Calculated properties

formula; space group; case; method; result
ScPdPtGa; F4̄3m; (1 0 0) slab, PdPt termination above ScGa and, on the other side, ScGa termination above PdPt; r2SCAN; "mean surface energy 1.67 J/m²; mean tensile surface stress averaged over directions 2.7 N/m"
In₃PO₄; P6₃; chlorine-on-oxygen substitution, site 6c at 0.13 0.55 0.62, in the growth that favours it most; r2SCAN with HSE06 band edges; "formation energy with Fermi level at valence band top (charge +1) 1.59 eV; formation energy with Fermi level at valence band top (charge -1) 2.52 eV"